Simulation summary

Q: What does r2SCAN+rVV10 give for Pb2Bi2Cu2O4TeSe (P4mm)?
A: The vacuum level difference across the freestanding monolayer is 0.18 eV.

Task: estimate the r2SCAN+rVV10 result for 2H-MoS2.
Answer: vacuum level difference across the freestanding monolayer 0.00 eV